DFT results

formula  space group  theory  result
Ca₃TaAs₃O  No. 62  r2SCAN  avg. Bader charge (Ca) 1.49 e; avg. Bader charge (Ta) 1.74 e; avg. Bader charge (As) -1.62 e; avg. Bader charge (O) -1.35 e
Sc8ZnC4  C2/m  r2SCAN  avg. Bader charge (Sc) 1.44 e; avg. Bader charge (Zn) -1.88 e; avg. Bader charge (C) -2.42 e
C12H8CuIN4  P-1  r²SCAN+rVV10  avg. Bader charge (Cu) 0.56 e; avg. Bader charge (C) 0.36 e; avg. Bader charge (N) -1.30 e; avg. Bader charge (H) 0.11 e; avg. Bader charge (I) -0.53 e
La₂InGaTe₅  No. 36  r²SCAN+rVV10  avg. Bader charge (La) 1.72 e; avg. Bader charge (In) 0.54 e; avg. Bader charge (Ga) 0.61 e; avg. Bader charge (Te) -0.92 e
CsRbAuF₆  No. 8  r2SCAN  avg. Bader charge (Cs) 0.94 e; avg. Bader charge (Rb) 0.93 e; avg. Bader charge (Au) 1.86 e; avg. Bader charge (F) -0.62 e
La₂Cu₃InAl₄  No. 115  r2SCAN  avg. Bader charge (La) 1.42 e; avg. Bader charge (Cu) -1.66 e; avg. Bader charge (In) -1.03 e; avg. Bader charge (Al) 0.79 e
Ni₅ZnAl₆  No. 65  r2SCAN  avg. Bader charge (Ni) -1.91 e; avg. Bader charge (Zn) -1.05 e; avg. Bader charge (Al) 1.77 e
Ti2Co12P7  P-6  r2SCAN  avg. Bader charge (Ti) 1.55 e; avg. Bader charge (Co) 0.11 e; avg. Bader charge (P) -0.64 e
GeSCl  No. 8  r²SCAN+rVV10  avg. Bader charge (Ge) 1.24 e; avg. Bader charge (S) -0.71 e; avg. Bader charge (Cl) -0.54 e
Am(CO₃)F  No. 189  r2SCAN  avg. Bader charge (Am) 2.30 e; avg. Bader charge (C) 2.39 e; avg. Bader charge (O) -1.31 e; avg. Bader charge (F) -0.78 e
Ba₂PdAg₃In₄  No. 115  r2SCAN  avg. Bader charge (Ba) 1.30 e; avg. Bader charge (Pd) -0.82 e; avg. Bader charge (Ag) -0.66 e; avg. Bader charge (In) 0.05 e
NaInBr₃  No. 146  r²SCAN+rVV10  avg. Bader charge (Na) 0.88 e; avg. Bader charge (In) 1.14 e; avg. Bader charge (Br) -0.67 e
GaNb₂Te₄  No. 12  r²SCAN+rVV10  avg. Bader charge (Ga) 0.47 e; avg. Bader charge (Nb) 1.05 e; avg. Bader charge (Te) -0.64 e
Tl₂SrUS₄  No. 10  r²SCAN+rVV10  avg. Bader charge (Tl) 0.60 e; avg. Bader charge (Sr) 1.51 e; avg. Bader charge (U) 2.10 e; avg. Bader charge (S) -1.20 e
Sr₂MnGeSe₅  No. 36  r²SCAN+rVV10  avg. Bader charge (Sr) 1.51 e; avg. Bader charge (Mn) 1.16 e; avg. Bader charge (Ge) 0.96 e; avg. Bader charge (Se) -1.03 e
Mg₂SbN  No. 166  r2SCAN  avg. Bader charge (Mg) 1.67 e; avg. Bader charge (Sb) -0.85 e; avg. Bader charge (N) -2.49 e
PbNb₃S₆  No. 193  r2SCAN  avg. Bader charge (Pb) 1.17 e; avg. Bader charge (Nb) 1.61 e; avg. Bader charge (S) -1.00 e
Cs₆HI₂Cl₃  No. 12  r²SCAN+rVV10  avg. Bader charge (Cs) 0.83 e; avg. Bader charge (H) -0.79 e; avg. Bader charge (I) -0.80 e; avg. Bader charge (Cl) -0.86 e
Ni3Ge2  R-3m  r2SCAN  avg. Bader charge (Ni) -0.12 e; avg. Bader charge (Ge) 0.19 e
LiInTeSe  No. 9  r²SCAN+rVV10  avg. Bader charge (Li) 0.88 e; avg. Bader charge (In) 1.00 e; avg. Bader charge (Te) -0.84 e; avg. Bader charge (Se) -1.04 e
La3CuGa3Ge2  P-62m  r2SCAN  avg. Bader charge (La) 1.38 e; avg. Bader charge (Cu) -0.55 e; avg. Bader charge (Ga) -0.34 e; avg. Bader charge (Ge) -1.29 e
Mn2PdZn9  C2/m  r2SCAN  avg. Bader charge (Mn) 0.48 e; avg. Bader charge (Pd) -0.74 e; avg. Bader charge (Zn) -0.02 e
RbTl₂ZnBr₅  No. 140  r²SCAN+rVV10  avg. Bader charge (Rb) 0.86 e; avg. Bader charge (Tl) 0.69 e; avg. Bader charge (Zn) 1.01 e; avg. Bader charge (Br) -0.65 e
Sr₂Ga₃Al₅  No. 72  r2SCAN  avg. Bader charge (Sr) 1.35 e; avg. Bader charge (Ga) -1.75 e; avg. Bader charge (Al) 0.51 e